First-principles data

Task: estimate the GGA-PBEsol result for Ni3InSn2 (P6/mmm).
Answer: net spin moment 0.00 μB/atom

Task: estimate the r2SCANh result for monoclinic Zr5BaO11 (#14).
Answer: net spin moment 0.00 μB/atom

Task: estimate the r²SCAN result for orthorhombic AlYTe3 (#40).
Answer: net spin moment 0.00 μB/atom

Task: estimate the r²SCAN result for Sr7GeN6 (Pbcn).
Answer: net spin moment 0.00 μB/atom

Task: estimate the r²SCAN result for trigonal LaSrNaF6 (#143).
Answer: net spin moment 0.00 μB/atom

Task: estimate the r2SCAN0 result for Mg3V2O8 (Cmce).
Answer: net spin moment 0.00 μB/atom

Task: estimate the rVV10 result for rhombohedral Sb8Se3 (#166).
Answer: net spin moment 0.00 μB/atom

Task: estimate the HSE06 result for Mo3As2O12 (P21/c).
Answer: net spin moment 0.00 μB/atom

Q: What does r²SCAN give for hexagonal OsScGe (#189)?
A: The net spin moment is 0.00 μB/atom.

Task: estimate the r²SCAN result for trigonal Al2Ir3Ti (#164) (remark: the magnetic order is undecided).
Answer: net spin moment 0.16 μB/atom

Task: estimate the vdW-DF3-opt2 result for BaZnPb (P63/mmc).
Answer: net spin moment 0.00 μB/atom

Q: What does r²SCAN give for monoclinic Rh3Si5 (#14)?
A: The net spin moment is 0.00 μB/atom.

Q: What does optB86b-vdW give for trigonal Ge3TeSe2 (#156)?
A: The net spin moment is 0.00 μB/atom.

Q: What does r²SCAN give for trigonal Ta3HfC2 (#156)?
A: The net spin moment is 0.00 μB/atom.

Task: estimate the r²SCAN result for Fe6Ge2B (P-62m).
Answer: net spin moment 1.53 μB/atom

Q: What does r²SCAN give for hexagonal Zn2CuSr2P3 (#194)?
A: The net spin moment is 0.00 μB/atom.

Task: estimate the r2SCAN+rVV10 result for orthorhombic ZnYCsTe3 (#63).
Answer: net spin moment 0.00 μB/atom

Task: estimate the r2SCAN+rVV10 result for monoclinic InZnAgTe3 (#9).
Answer: net spin moment 0.00 μB/atom

Q: What does HSE06 give for triclinic CdGe2O5 (#2)?
A: The net spin moment is 0.00 μB/atom.

Q: What does HSE06+D3 give for monoclinic Ge2Te3 (#5)?
A: The net spin moment is 0.00 μB/atom.

Task: estimate the r2SCANh result for Sr6CdHf(BO3)6 (R-3).
Answer: net spin moment 0.00 μB/atom

Q: What does r2SCAN+U give for La2NiZrO6 (P21/c)?
A: The net spin moment is 0.00 μB/atom.

Task: estimate the r²SCAN result for UTiNb2O10 (Fddd).
Answer: net spin moment 0.00 μB/atom

Task: estimate the r²SCAN result for orthorhombic Bi3SrO7 (#62) (remark: the magnetic order is undecided).
Answer: net spin moment 0.02 μB/atom